Simulation summary

According to r2SCAN, Ag5InSn2 (space group I4/mmm) has an energy width ΔE of the hyperbolic window of 0.00 eV and a mean imaginary part of the interband dielectric function from 800 to 2500 nm of 44.
At the r2SCAN level, LaPd4Al (space group Cmmm) shows an energy width ΔE of the hyperbolic window of 0.00 eV and a mean imaginary part of the interband dielectric function from 800 to 2500 nm of 45.